Within r²SCAN+rVV10, the (001) surface of beta-Al2Te3 (P21/c) is found to have an E$_{surf}$ of 0.12 J m-2. The (114) surface plane of tetragonal Sn$_2$InSb (No. 122) was studied in r²SCAN+rVV10, where its E$_{surf}$ equals 0.63 J m-2. The (210) surface of MgB12 (Fm-3m) was studied in r²SCAN+rVV10 (remark: perhaps lowered by a distortion), where its E$_{surf}$ equals 2.54 J m-2. The (111) surface plane of orthorhombic Zn$_5$Ir$_3$ (No. 65) was studied in r2SCAN, where its E$_{surf}$ equals 1.74 J m-2. Within r²SCAN+D4, the (0001) surface plane of rhombohedral Al$_2$S$_3$ (No. 166) is found to have an E$_{surf}$ of 0.12 J m-2. Within r2SCAN, the (010) surface plane of orthorhombic Zn$_2$IrY (No. 63) is found to have an E$_{surf}$ of 1.03 J m-2. The (321) surface of TaW7 (Im-3m) was studied in r²SCAN+rVV10, where its E$_{surf}$ equals 4.20 J m-2. Within r2SCAN, the (001) surface plane of tetragonal Ga$_5$Ti$_2$ (No. 127) is found to have an E$_{surf}$ of 1.49 J m-2. Within r2SCAN, the (102) surface plane of tetragonal GaMg$_2$AgS$_4$ (No. 121) is found to have an E$_{surf}$ of 0.60 J m-2. The (0001) surface plane of rhombohedral Y$_6$TeO$_{12}$ (No. 148) was studied in r²SCAN+rVV10, where its E$_{surf}$ equals 1.14 J m-2. The (111) surface plane of cubic Li$_3$Sb (No. 225) was studied in r²SCAN+rVV10, where its E$_{surf}$ equals 0.58 J m-2. The (112) surface plane of CaBe2Ge2-type Pd$_2$SrSb$_2$ was studied in r²SCAN+rVV10, where its E$_{surf}$ equals 0.86 J m-2. Within r2SCAN, the (010) surface plane of monoclinic Ga$_8$Cu$_7$KO$_{16}$ (No. 12) is found to have an E$_{surf}$ of 0.86 J m-2. Within r2SCAN, the (116) surface plane of tetragonal Cu$_2$ThSi$_2$ (No. 139) is found to have an E$_{surf}$ of 1.53 J m-2. Within r2SCAN, the (100) surface plane of tetragonal Ga$_6$La (No. 125) is found to have an E$_{surf}$ of 0.75 J m-2. The (10-12) surface plane of trigonal ZnMg$_2$O$_3$ (No. 164) was studied in r2SCAN, where its E$_{surf}$ equals 1.00 J m-2. The (111) surface plane of orthorhombic InLaSrO$_4$ (No. 62) was studied in r2SCAN, where its E$_{surf}$ equals 1.02 J m-2. Within r²SCAN+rVV10, the (131) surface plane of monoclinic Mo$_2$TiC$_2$ (No. 15) is found to have an E$_{surf}$ of 2.31 J m-2. Within PBEsol, the (101) surface plane of orthorhombic CuHf$_2$Si$_4$ (No. 63) is found to have an E$_{surf}$ of 2.05 J m-2. The (100) surface plane of tetragonal GaInHgSe$_4$ (No. 82) was studied in r²SCAN+rVV10, where its E$_{surf}$ equals 0.53 J m-2. The (100) surface plane of tetragonal Al$_2$AuNb (No. 123) was studied in r2SCAN, where its E$_{surf}$ equals 1.93 J m-2. The (110) surface of alpha-MoSi2 (I4/mmm) was studied in r²SCAN+rVV10, where its E$_{surf}$ equals 2.58 J m-2. The (121) surface plane of orthorhombic Ir$_6$NbTi$_5$ (No. 71) was studied in r2SCAN, where its E$_{surf}$ equals 2.59 J m-2. Within PBEsol, the (111) surface plane of tetragonal In$_2$SbSe (No. 123) is found to have an E$_{surf}$ of 0.44 J m-2. The (102) surface plane of tetragonal AgBaTe$_2$ (No. 129) was studied in r2SCAN, where its E$_{surf}$ equals 0.35 J m-2. The (331) surface plane of cubic RhNi$_7$Si$_{16}$ (No. 225) (no spin) was studied in r2SCAN, where its E$_{surf}$ equals 1.27 J m-2. The (0001) surface plane of rhombohedral Ga$_7$Li$_3$ (No. 166) was studied in r2SCAN, where its E$_{surf}$ equals 0.48 J m-2. The (0001) surface plane of hexagonal CdPtMg (No. 194) was studied in r2SCAN, where its E$_{surf}$ equals 1.02 J m-2. Within r²SCAN+rVV10, the (20-1) surface plane of monoclinic AlSbI$_6$ (No. 12) is found to have an E$_{surf}$ of 0.10 J m-2. The (100) surface of Zn2BeO3 (Cmc21) was studied in r²SCAN+rVV10, where its E$_{surf}$ equals 1.46 J m-2. Within r2SCAN, the (001) surface plane of tetragonal Bi$_2$Ti$_2$CaO (No. 123) is found to have an E$_{surf}$ of 0.27 J m-2. Within r2SCAN, the (120) surface plane of orthorhombic GaLiS$_2$ (No. 33) is found to have an E$_{surf}$ of 0.56 J m-2.